Simulation summary

At the r2SCAN ΔSCF on r2SCAN+rVV10 geometries level, a Si atom (in SiH2; bonded to 2 H, and to O and Ge of the surface) of reacted Si2H6 (split into H3OSi (with OH from the slab, on Ge) and H4Si (with no bond to the surface)) on Ge(100)-(2×1), with one OH and one H on each dimer, and every OH on the same side of the row (coverage 0.78 per nm²) (remark: its lab check passed, but had no case like this; other products may be lower) shows a core-level Si 2p3/2 binding energy (from the vacuum level of the adsorbate-free surface, calibrated to one measured line) of 105.62 eV.
At the r²SCAN level, an O atom (bonded to 1 In and 2 Zn; 2.75 Å from the defect) at an O vacancy holding one H (charge -1; as H on metal; the missing O was bonded to 1 In, 1 Ga and 2 Zn; nearest metals Ga at 1.7 Å, Zn at 1.9 Å, In at 2.1 Å, Zn at 2.2 Å and Zn at 3.4 Å) in a-InGaZnO4 (cooling rate 270 K/ps) (remark: such values missed their lab check; a learned potential made the glass; metals trap two of the electrons, and in HSE06 such forms are almost never as stable as charge +1) shows a quadrupole coupling C_Q of ¹⁷O of 2.84 MHz and a field-gradient asymmetry η of 0.82.
At the r²SCAN level, an O atom (bonded to 2 In and 1 Ga; 2.74 Å from the defect) at an O vacancy (charge +2; the missing O was bonded to 2 In and 2 Ga; nearest metals Ga at 2.2 Å, In at 2.4 Å, In at 2.5 Å, Ga at 3.0 Å and Ga at 3.3 Å) in a-In–Ga–Zn–O with cation ratio In:Ga:Zn = 2:3:1 (remark: not checked against measurements; a learned potential made the glass; without the cell's charged background, about 0.2 eV higher per unit of positive charge; with the core hole its sign may differ) shows an initial-state O 1s binding-energy shift (relative to its element's mean in the defect-free film) of -0.20 eV and an initial-state O 1s binding-energy shift (relative to the same atom without the defect) of 0.18 eV.
At the r2SCAN+rVV10 with PBEsol's Born charges and ε∞ level, Na-substituted BaZrO3 perovskite (2 Na replacing Ba, 1 O vacancy, 8-f.u. cell) (putative ground state (lowest found), stress-free, Pmm2, pseudocubic a ≤ b ≤ c, single domain at 0 K, constant-strain (clamped) response) (remark: this method missed its lab check; the cell is polar, so this may be a frozen ferroelectric's response; its force constants are noisier than usual) shows a mean static permittivity of 35.7, a static permittivity along a of 32.6, a static permittivity along b of 37.1 and a static permittivity along c of 37.5.
At the DD-PBE0 on HSE06 geometries level, the B–Mn complex (BGa–MnGa) in GaN (charge 0, spin 2, about C1 symmetry, nucleus: Ga with 4 N at 1.94 to 1.96 Å, 3.24 Å from the atom with the most spin) (remark: the isotropic part lacks core polarization) shows an isotropic ⁶⁹Ga hyperfine coupling a of 15.1 MHz and an axial ⁶⁹Ga hyperfine coupling b (A∥ = a + 2b) of 1.20 MHz.
At the LAK on r2SCAN geometries level, an O atom (bonded to 1 In and 3 Ga; 3.15 Å from the defect) at interstitial H (charge +1; as a hydroxyl; nearest metals Ga at 2.3 Å, In at 2.6 Å, Ga at 2.8 Å, Ga at 2.8 Å and Ga at 2.9 Å) in amorphous In-Ga-Zn oxide (In:Ga:Zn = 1:2:1) (remark: such values missed their lab check; a learned potential made the glass) shows a quadrupole coupling C_Q of ¹⁷O of 2.27 MHz.
According to RPBE//rev-vdW-DF2, MoH2Cp2 adsorbed on Si-terminated tetragonal MoSi2(112) precovered with 7.3 H per nm² (lateral cell area: 1.65 nm²) (remark: the same calculation in rev-vdW-DF2 missed its lab check on clean surfaces; the surface itself rearranges) has an adsorption energy (negative if bound) of 0.04 eV.
At the r²SCAN level, a Ga atom (bonded to 4 O; 3.23 Å from the defect) at interstitial H (charge -1; as a hydroxyl; nearest metals Zn at 2.4 Å, Zn at 2.5 Å, Zn at 2.6 Å, Zn at 2.6 Å and Ga at 3.2 Å) in amorphous Ga-Zn-O with Ga:Zn = 1:2 (remark: not checked against measurements; a learned potential made the glass; metals trap two of the electrons, and in HSE06 such forms are almost never as stable as charge +1; includes a lasting rearrangement of the glass; without the cell's charged background, about 0.2 eV higher per unit of positive charge; with the core hole its sign may differ) shows an initial-state Ga 1s binding-energy shift (relative to its element's mean in the defect-free film) of -0.24 eV and an initial-state Ga 1s binding-energy shift (relative to the same atom without the defect) of 0.21 eV.
According to RPBE//rev-vdW-DF2, AlCl/Ni2Al3(10-11) adlayer system with Al termination (lateral cell area: 1.21 nm²) (remark: not checked against measurements; lies above a mixture of thinner and denser layers in rev-vdW-DF2) has a mean adsorption energy per adsorbate (negative if bound) (4.1 per nm²) of -1.73 eV.
At the DD-r2SCAN level, the Sc–Y complex (ScAl–YAl) in AlN (lowest-energy structure taken separately for each charge) (remark: the pair may not be bound; not checked against measurements) shows a transition level above valence band (+1/0) of 0.61 eV, a pressure coefficient of the transition level's height above the valence band (+1/0) of 1 meV/GPa and a pressure coefficient of the transition level's depth below the conduction band (+1/0) of 43 meV/GPa.
At the r²SCAN level, an O atom (bonded to 2 In and 1 Ga; 2.60 Å from the defect) at interstitial H (charge -1; as H on metal; nearest metals In at 1.8 Å, In at 2.1 Å, In at 3.1 Å, Ga at 3.3 Å and Ga at 3.3 Å) in amorphous In-Ga oxide (In:Ga = 1:1) (remark: such values missed their lab check; a learned potential made the glass; usually not the lowest form at this charge; includes a lasting rearrangement of the glass) shows a quadrupole coupling C_Q of ¹⁷O of 4.98 MHz and a field-gradient asymmetry η of 0.44.
According to r2SCAN-D4/SMD//B3LYP-D4, Ge cluster model Ge(GeH3)(OH)2-GeH3 undergoing Ge-Ge oxidation by peroxyacetic acid in water (stepwise oxidation mechanism, 3 additional explicit waters, etchant concentration 1 mol/L) (remark: this method missed its lab check; B3LYP-D4 and ωB97M-V disagree, so the saddle may be misplaced; ωB97M-V's barriers for Ge and SiGe are far above those from measured etch rates) has a log10 of the Eyring rate per bond in s⁻¹ (25 °C, 1 mol/L of etchant) of 1.5.
According to r2SCAN on r2SCAN+rVV10 geometries, a surface O atom (bonded to 2 Si, and to Zr of the adsorbate; 0.6 Å below the adsorbate-free surface's top heavy atom) beside intact adsorbed Zr(NEtMe)4 on dried a-SiO2 slab with a free OH coverage of 1.4 nm⁻² and strained Si exposed at the surface (surface coverage 0.69 nm⁻²) (remark: one small patch, and a learned potential made the glass; the surface is metastable, as it has a lower form; at best metastable, as a reacted form is lower) has a Bader charge of O (ground state) of -1.59 e and a Bader charge of O (with the core hole, counting its charge) of -0.94 e.
At the transition-state theory with Eckart tunneling on ωB97M-V//ωB97X-D3(BJ) level, GeH4 + CF3 → GeH3 + CHF3 (abstraction, gas phase) shows a log10 of the rate constant in cm³ molecule⁻¹ s⁻¹ (100 °C, high-pressure limit) of -13.8, a log10 of the rate constant in cm³ molecule⁻¹ s⁻¹ (200 °C, high-pressure limit) of -13.4, a log10 of the rate constant in cm³ molecule⁻¹ s⁻¹ (300 °C, high-pressure limit) of -13.2 and a log10 of the rate constant in cm³ molecule⁻¹ s⁻¹ (400 °C, high-pressure limit) of -12.9.
According to PBEsol, a single Cu atom adsorbed on a pseudomorphic Ag bilayer on Ru(0001) (remark: not checked against measurements; a lower site may have been missed; the adatom is metastable, as it's lower once it enters or rearranges the surface; it may sink or react before it hops; the added element's arrangement is assumed) has a barrier for exchange with a surface atom of 0.805 eV.
At the HSE06 level, F on O's site next to Mg on Al's site in α-Al2O3 in R-3c (charge -1, spin 1/2, about C1 symmetry, nucleus: O with 4 Al at 1.85 to 1.98 Å, 1.87 Å from the atom with the most spin) (remark: this charge is never the stable one) shows a principal ¹⁷O hyperfine value (smallest in size) of -93.9 MHz, a principal ¹⁷O hyperfine value (middle in size) of -94.0 MHz, a principal ¹⁷O hyperfine value (largest in size) of -109 MHz and a core-polarization part of the isotropic ¹⁷O hyperfine coupling of 2.11 MHz.
According to HISS, an O vacancy with added H and F near the interface of amorphous HfO2 on amorphous InGaZnO4 (5.7 Å into the amorphous HfO2 from interface 1) (remark: one site in one model; a lower structure may be missing; not checked against measurements) has a passivation reaction energy (negative if exothermic) exchanging atoms with H2 molecules and F2 molecules (Fermi level at mid-gap of amorphous InGaZnO4) of -5.00 eV and a passivation reaction energy (negative if exothermic) from HF (Fermi level at mid-gap of amorphous InGaZnO4) of -1.96 eV.
According to RPBE//rev-vdW-DF2, the elementary step cyclo[CH(CH3)CH2N(CH3)2SiHO]* → SiHOCH(CH2N(CH3)2)(CH3)* on the Ni(111) surface (remark: only an estimate, as no saddle converged; the top lies below the separated reactants or products) has an activation barrier from the adsorbed reactant of 0.30 eV.
According to r2SCAN+rVV10//rev-vdW-DF2, N atom transfer from adsorbed CH2CH(CH2)N to the Al-terminated NiAl(100) surface, leaving CH2CHCH2* (remark: not checked against measurements) has a reaction energy (each species adsorbed separately) of -0.32 eV.
At the rev-vdW-DF2 level, the reaction Ir(cod)(Cp)* → Ir(cod)* + (Cp)* on Ir(111) precovered with 7.4 O per nm² (1.61 nm² cell, cod: 1,5-cyclooctadiene) (remark: this method missed its lab check on clean surfaces' barriers; DFT didn't follow the whole path; the clean surface's value is doubtful; it binds differently on the clean surface) shows an energy of the transition state less that on the clean surface, both relative to the gas of 0.42 eV.
At the rev-vdW-DF2 level, *Mo(CO)5 → *Mo(CO)4 + *CO on the Si-terminated (110) facet of Mo5Si3 shows a Mo-C distance in the transition state (breaking bond) of 3.82 Å, a magnitude of the transition state's imaginary frequency (rigid slab) of 11 cm-1, a net Bader charge on the adsorbate in the transition state of -0.51 e and a zero-point correction to the forward barrier of -0.01 eV.
According to ωB97M-V/SMD//B3LYP-D4, the aqueous cleavage of the Si-H bond of SiH2(SiH3)-H (a cluster model of silicon) by HF2⁻ with NH4⁺ (3 further explicit waters, etchant at 1 mol/L, its parts already together, associative path) (remark: this method missed its lab check) has an electronic energy of the reactant complex relative to the separated reactants of -13.6 kJ/mol, an electronic energy of the first transition state relative to the separated reactants (Si-F forms and H transfer) of 23.6 kJ/mol, an electronic energy of the intermediate relative to the separated reactants (adduct) of 21.1 kJ/mol, an electronic energy of the second transition state relative to the separated reactants (Si-H breaks and H transfer) of 30.9 kJ/mol and an electronic energy of the product complex relative to the separated reactants of -81.9 kJ/mol.
At the r2SCAN+rVV10 level, a tetragonal P4mm PbZr0.5Ti0.5O3(001) slab between two Rh-terminated RhAl(001) contacts held at the same potential (17 cation planes thick, ending in (Zr,Ti)O2, ordered alloy, CsCl-type RhAl strained to fit the film, abrupt single-domain model, planes counted from the interface that the polarization points away from) (remark: not checked against measurements; the electrode is strained by up to 5.2%) shows a density of states at the Fermi level in cation plane 13 of 0.00038 per eV per cation, a density of states at the Fermi level in cation plane 14 of 0.0011 per eV per cation, a density of states at the Fermi level in cation plane 15 of 0.037 per eV per cation, a density of states at the Fermi level in cation plane 16 of 0.013 per eV per cation and a density of states at the Fermi level in cation plane 17 of 0.23 per eV per cation.
According to G0W0@ωB97X-D3(BJ)//ωB97X-D3(BJ), gaseous SnMe3(SiCl3) (name: trimethyl(trichlorosilyl)tin) (remark: not checked against measurements) has a binding energy of occupied level 8 (counted from the highest, with levels of like energy grouped) of 14.4 eV, a binding energy of occupied level 9 (counted from the highest, with levels of like energy grouped) of 14.4 eV, a binding energy of occupied level 10 (counted from the highest, with levels of like energy grouped) of 15.5 eV, a binding energy of occupied level 11 (counted from the highest, with levels of like energy grouped) of 17.6 eV, a binding energy of occupied level 12 (counted from the highest, with levels of like energy grouped) of 22.2 eV and a binding energy of occupied level 13 (counted from the highest, with levels of like energy grouped) of 22.7 eV.